| compound | symmetry | case | functional | result |
|---|---|---|---|---|
| Ir₃Si₅ | P2₁/c | fluorine in an interstitial position | the study of a defect (r2SCAN, against HSE06's band edges) | formation energy of the defect with the Fermi level at mid-gap, under growth conditions that favour it 3.34 eV; interstitial formation energy at mid-gap (elemental reference) -0.79 eV |
| La3Sc5O12 | Ia-3d | Co on Sc's site | the study of a defect (r2SCAN, against HSE06's band edges) | formation energy of the defect with the Fermi level at mid-gap, under growth conditions that favour it -0.27 eV |
| ordered Sn₀.₅Ge₀.₂₅Si₀.₂₅ | I4̄2d | oxygen in an interstitial position | the study of a defect (r2SCAN, against HSE06's band edges) | formation energy of the defect with the Fermi level at mid-gap, under growth conditions that favour it 2.33 eV; interstitial formation energy at mid-gap (elemental reference) -2.20 eV |
| scheelite-type YVO₄ | I4₁/a | cadmium substituting for yttrium | the study of a defect (r2SCAN, against HSE06's band edges) | formation energy of the defect with the Fermi level at mid-gap, under growth conditions that favour it 0.69 eV |
| Bi2O2Te | I4/mmm | Se on O's site | the study of a defect (r2SCAN, against HSE06's band edges) | formation energy of the defect with the Fermi level at mid-gap, under growth conditions that favour it 2.31 eV |
| Ga₂Al₄O₉ | P3̄c1 | sodium in an interstitial position | the study of a defect (r2SCAN, against HSE06's band edges) | formation energy of the defect with the Fermi level at mid-gap, under growth conditions that favour it 3.48 eV; interstitial formation energy at mid-gap (elemental reference) 2.13 eV |
| Zn2Sn2Sb3As | C2 | Si on Sb's site | the study of a defect (r2SCAN+rVV10, against HSE06's band edges) | formation energy of the defect with the Fermi level at mid-gap, under growth conditions that favour it 0.65 eV; E_form (lowest-energy defect site, midgap E_F, growth conditions favouring the defect) 0.65 eV |
| alpha-Mg₂C₃ | - | phosphorus in an interstitial position | the study of a defect (r2SCAN, against HSE06's band edges, with one trapped carrier's self-interaction removed) | formation energy of the defect with the Fermi level at mid-gap, under growth conditions that favour it 5.73 eV; interstitial formation energy at mid-gap (elemental reference) 3.67 eV |
| ordered Mg₀.₅Cd₀.₅SiP₂ | I4̄ | silver substituting for cadmium | the study of a defect (r2SCAN, against HSE06's band edges) | formation energy of the defect with the Fermi level at mid-gap, under growth conditions that favour it 0.41 eV; E_form (lowest-energy defect site, midgap E_F, growth conditions favouring the defect) 0.41 eV |
| Cu₂HgGeTeS₃ | Cm | molybdenum substituting for copper | the study of a defect (r2SCAN, against HSE06's band edges) | formation energy of the defect with the Fermi level at mid-gap, under growth conditions that favour it 2.79 eV |
| Sb8Se9S3 | P-1 | interstitial Ni | the study of a defect (r2SCAN+rVV10, against HSE06's band edges) | formation energy of the defect with the Fermi level at mid-gap, under growth conditions that favour it 1.00 eV; interstitial formation energy at mid-gap (elemental reference) 0.43 eV |
| Sc₄Hf₃O₁₂ | P1̄ | aluminum in an interstitial position | the study of a defect (r2SCAN, against HSE06's band edges, with one trapped carrier's self-interaction removed) | formation energy of the defect with the Fermi level at mid-gap, under growth conditions that favour it -1.76 eV; interstitial formation energy at mid-gap (elemental reference) -2.11 eV |
| ordered CuIn₀.₅Al₀.₅Te₂ | I4̄ | platinum substituting for copper | the study of a defect (r2SCAN+rVV10, against HSE06's band edges) | formation energy of the defect with the Fermi level at mid-gap, under growth conditions that favour it 1.81 eV |
| monoclinic LaTaO₄ | P2₁/c | cobalt in an interstitial position | the study of a defect (r2SCAN, against HSE06's band edges) | formation energy of the defect with the Fermi level at mid-gap, under growth conditions that favour it 0.85 eV; mid-gap formation enthalpy ΔH_f of the Co interstitial (Δμ_Co = 0 relative to the element) 0.85 eV |
| MgZn4Te5 | P3m1 | As on Te's site | the study of a defect (r2SCAN+rVV10, against HSE06's band edges, with one trapped carrier's self-interaction removed) | formation energy of the defect with the Fermi level at mid-gap, under growth conditions that favour it 0.22 eV |
| CdIn₄Sb₄Se | R3m | nitrogen in an interstitial position | the study of a defect (r2SCAN+rVV10, against HSE06's band edges) | formation energy of the defect with the Fermi level at mid-gap, under growth conditions that favour it 3.65 eV; interstitial formation energy at mid-gap (elemental reference) 2.62 eV |
| RhSe₂Cl₇ | P2₁/c | strontium substituting for rhodium | the study of a defect (r2SCAN+rVV10, against HSE06's band edges) | formation energy of the defect with the Fermi level at mid-gap, under growth conditions that favour it 2.15 eV |
| BaZn₂O₃ | Immm | hydrogen in an interstitial position | the study of a defect (r2SCAN, against HSE06's band edges) | formation energy of the defect with the Fermi level at mid-gap, under growth conditions that favour it 0.69 eV |
| Ba₂Y₂O₅ | C2/m | calcium substituting for yttrium | the study of a defect (r2SCAN, against HSE06's band edges, with one trapped carrier's self-interaction removed) | formation energy of the defect with the Fermi level at mid-gap, under growth conditions that favour it -0.21 eV |
| orthorhombic LuAlO₃ | - | lithium in an interstitial position | the study of a defect (r2SCAN, against HSE06's band edges, with one trapped carrier's self-interaction removed) | formation energy of the defect with the Fermi level at mid-gap, under growth conditions that favour it 2.22 eV; interstitial formation energy at mid-gap (elemental reference) 1.55 eV |
| HP3-SiS₂ | - | nitrogen substituting for silicon | the study of a defect (r2SCAN, against HSE06's band edges) | formation energy of the defect with the Fermi level at mid-gap, under growth conditions that favour it 5.04 eV |
| AgCuHgGeTe4 | I-4 | interstitial Zn | the study of a defect (r2SCAN, against HSE06's band edges) | formation energy of the defect with the Fermi level at mid-gap, under growth conditions that favour it 1.30 eV; interstitial formation energy at mid-gap (elemental reference) 0.29 eV |
| orthorhombic AgInS₂ | - | platinum substituting for indium | the study of a defect (r2SCAN, against HSE06's band edges) | formation energy of the defect with the Fermi level at mid-gap, under growth conditions that favour it 2.18 eV |
| ZnH₂C₄O₄ | C2/c | vanadium substituting for carbon | the study of a defect (r2SCAN, against HSE06's band edges) | formation energy of the defect with the Fermi level at mid-gap, under growth conditions that favour it 2.40 eV |